| Formula | Symmetry | Case | Functional | Enthalpy of formation [eV atom⁻¹] |
|---|---|---|---|---|
| ZrPtSe$_{4}$ | - | 2D form | DFT (PBE) | -0.8 |
| MoIrSi | F-43m | - | MACE-MPA-0 (machine-learned potential) | -0.3 |
| tetragonal SMoO$_{6}$ | P42$_{1}$2 | - | DFT-LDA | -1.4 |
| Mn3Se2Te | P3m1 | - | DFT (PBEsol) | 0.0 |